Crystal & Space group & Functional & Remark & Result \\
\hline
trigonal Hf$_2$Zr$_3$TaN$_6$ & No. 156 & AM05 & - & electronic DOS in a window of about ±0.4 eV centered on the Fermi energy 0.283 states/eV per atom \\
triclinic SnTiSiO$_6$ & No. 1 & LAK & doubtful: it includes the strain energy of another functional's geometry & energy relative to the composition-weighted average of SnSi$_2$O$_6$ and SnTi$_2$O$_6$ in their C2 forms 1.501 meV/atom \\